According to transition-state theory on r²SCAN+rVV10, the reaction O-H* + Ru(cymene)(chd) → O-Ru(cymene)(chd·H)* (Ru(cymene)(chd) = (1,3-cyclohexadiene)(p-cymene)ruthenium) at a full inhibitor layer of bis(dimethylamino)dimethylsilane (bound by SiMe2(NMe2)2 + H* → SiC4H12N* + C2H7N; 2.1 per nm²) on amorphous SiO₂ surface bearing 4.1 OH groups per nm² (cell footprint 1.45 nm², gas pressure set to 10 Pa) (remark: not checked against measurements; an unconfirmed saddle; one patch of a glass that a learned potential made; the slab has a lower form; with estimated vibrations) has an Arrhenius E_a of the reaction from the adsorbed state at 250 °C of 1.66 eV, a log10 of the forward prefactor in s⁻¹ at 250 °C, with the adsorbed state as the initial state of 12.0, a log10 of the rate constant from the adsorbed state in s⁻¹ at 250 °C of -4.0, a lg(k_rev/s⁻¹), T = 250 °C of 10.7 and a log₁₀ of the forward reaction rate per surface site (s⁻¹) at 250 °C, back reaction ignored of -11.9.